DFT results

Formula & Symmetry & System & Theory & Remark & Result & experimental value \\
\hline
BaRuCdH6 & Cm & - & MS2 & doubtful: it includes the strain energy of another functional's geometry & energy of formation -0.29 eV/atom & - \\
Ti4CoNi7 & P2/m & - & PBEsol+SOC & doubtful: it includes the strain energy of another functional's geometry & energy of mixing from TiCo2 and TiNi2 in the Fd-3m structure -0.569 meV/atom & - \\
CuAu-ordered GaInSb$_2$ & - & - & hybrid DFT (HSE06) & - & computed band gap 0.32 eV & Ga0.5In0.5Sb (alloy, F-43m): band gap 0.43 eV \\
AgBa$_2$P & R$\bar{3}$m & - & DFT (PBEsol) & doubtful & mean electronic relative permittivity 11.17; mean lattice thermal conductivity at 300 K 0.890 W/(m K); lattice thermal conductivity across the c axis at 300 K 0.952 W/(m K); lattice thermal conductivity along the c axis at 300 K 0.767 W/(m K); mean lattice thermal conductivity at 300 K with a single isotope of each element 0.892 W/(m K); long-wavelength refractive index (mean over directions) 3.342 & - \\
SnSi$_3$ & Pmma & - & PET-OMat-S (machine-learned potential) & - & volume 23.7 Å³/atom & - \\
BaAgGaGe2 & I-4m2 & - & optPBE-vdW & - & density of states within about 0.2 eV of the Fermi level 0.314 states/eV per atom & - \\
2H-TaS2 & P63/mmc & -1.5% uniaxial strain along [11-20] & BEEF-vdW & - & lowest optical phonon at the zone centre (negative if imaginary) 12.17 cm⁻¹ & - \\
Ti$_2$ScHfP$_2$ & P4mm & - & vdW-DF & - & density of states within about 0.4 eV of the Fermi level 0.605 states/eV per atom & - \\